Simulation summary

1. CoCr2Se4 [C2/m]: DFT-LDA (remark: doubtful) density of states within about 0.2 eV of the Fermi level 0.806 states/eV per atom, spin polarisation near the Fermi level 26.16 %, largest spin moment on one atom 2.459 μB